{"compound": "intermetallic Zr2V17", "space_group": "R-3m", "method": "DFT-r2SCAN", "⟨q_Bader⟩(Zr) [e]": 1.40, "⟨q_Bader⟩(V) [e]": -0.16}
{"compound": "La3Mg2Au2Si4 (lanthanum magnesium gold silicide)", "space_group": "Immm", "method": "DFT-r2SCAN", "average imaginary part of the interband relative permittivity (800–2500 nm)": 20}
{"compound": "LiEuErS3 (lithium europium erbium sulfide)", "space_group": "C2/m", "method": "DFT-HSE06", "remark": "4f levels left out", "calculated minimum vertical gap between the valence and conduction bands [eV]": 0.91}
{"compound": "AgReO4 (silver rhenium oxide)", "space_group": "I41/a", "method": "DFT-r2SCAN", "average volume of silver atoms by Bader partitioning [Å³]": 17.7, "average volume of rhenium atoms by Bader partitioning [Å³]": 10.5, "average volume of oxygen atoms by Bader partitioning [Å³]": 13.8}
{"compound": "intermetallic MgHfPt2", "space_group": "P4/mmm", "method": "DFT-r2SCAN", "per-atom electron population of the occupied Hf(5d) states": 3.0, "occupied Hf 5d band center relative to the Fermi level [eV]": -3.81, "per-atom electron population of the occupied Pt(5d) states": 9.1, "occupied Pt 5d band center relative to the Fermi level [eV]": -3.90}
{"compound": "TiS (titanium sulfide)", "space_group": "P-6m2", "method": "DFT-r2SCAN", "average volume of titanium atoms by Bader partitioning [Å³]": 10.7, "average volume of sulfur atoms by Bader partitioning [Å³]": 18.9}
{"compound": "MgSO3", "space_group": "Pnma", "method": "DFT-r2SCAN", "electron effective mass m* [mₑ]": 1.40}
{"compound": "SrLa2MgRh", "space_group": "P4/mmm", "method": "DFT-r2SCAN", "(ρλ)_max (worst transport axis) [×10⁻¹⁶ Ω m²]": 36.0}
{"compound": "Ag2NiCr2Se6 (silver nickel chromium selenide)", "space_group": "C2/m", "method": "DFT-r2SCAN", "electric field gradient V_zz at Cr [×10²¹ V/m²]": 1.56, "η_Q(Cr)": 0.08, "absolute value of the nuclear quadrupole coupling constant of chromium [MHz]": 5.67, "highest nuclear quadrupole resonance frequency of chromium [MHz]": 2.84}
{"compound": "Na2AgNiO4", "space_group": "P2/m", "method": "r2SCAN+U shifted to the HSE06 gap", "calculated absorption onset relative to the band gap [eV]": 0.38, "direct-transition absorption onset at α = 10 × 10⁴ cm⁻¹ [eV]": 2.12, "α_direct at λ = 589 nm [per μm]": 9.1, "limiting efficiency of a 0.5-micrometre-thick solar cell based on the direct absorption spectrum [%]": 18.4}
{"compound": "aeschynite-type YCrWO6", "method": "DFT-HSE06", "calculated minimum vertical gap between the valence and conduction bands [eV]": 3.70, "calculated fundamental gap including spin–orbit effects [eV]": 3.48}
{"compound": "Fr2TcCl6 (francium technetium chloride)", "space_group": "Fm-3m", "method": "r2SCAN+rVV10", "electric field gradient V_zz at Fr [×10²¹ V/m²]": 0.086, "η_Q(Fr)": 0.00, "electric field gradient V_zz at Tc [×10²¹ V/m²]": 0.00, "electric field gradient V_zz at Cl [×10²¹ V/m²]": 14.7, "η_Q(Cl)": 0.00, "absolute value of the nuclear quadrupole coupling constant of chlorine [MHz]": 29.0}
{"compound": "LiCd2IO6", "space_group": "R-3", "method": "DFT-r2SCAN", "formation enthalpy [eV atom⁻¹]": -1.09}
{"compound": "KNa4F5 (potassium sodium fluoride)", "space_group": "C2/m", "method": "r2SCAN shifted to the HSE06 gap", "direct-transition absorption onset at α = 1 × 10⁴ cm⁻¹ [eV]": 8.42, "calculated absorption onset relative to the band gap [eV]": 0.01, "direct-transition absorption onset at α = 10 × 10⁴ cm⁻¹ [eV]": 8.86, "α_direct at λ = 589 nm [per μm]": 0.00, "limiting efficiency of a 0.5-micrometre-thick solar cell based on the direct absorption spectrum [%]": 0.0}
{"compound": "FrCmPo2", "space_group": "R-3m", "method": "r2SCAN+rVV10", "⟨q_Bader⟩(Fr) [e]": 0.74, "average Bader charge of Cm [e]": 1.59, "⟨q_Bader⟩(Po) [e]": -1.16}
{"compound": "intermetallic La2RuAu", "space_group": "Amm2", "method": "DFT-r2SCAN", "Drude plasma frequency [eV]": 3.54, "RMS Fermi velocity [×10⁵ m/s]": 5.08, "ρ·λ [×10⁻¹⁶ Ω m²]": 20.6, "ħω_p,min [eV]": 3.49, "maximum Drude plasma frequency [eV]": 3.57, "ρ_0λ along the best axis [×10⁻¹⁶ Ω m²]": 19.4}